Computed values

Task: estimate the DFT-LDA result for zincblende Si0.5Ge0.5.
Answer: energy relative to the Pmma order 7.812 meV/atom

Q: What does DFT (PBE) give for CaTaTe3 (space group P63/mmc)?
A: The density of states within about 0.2 eV of the Fermi level is 0.486 states/eV per atom.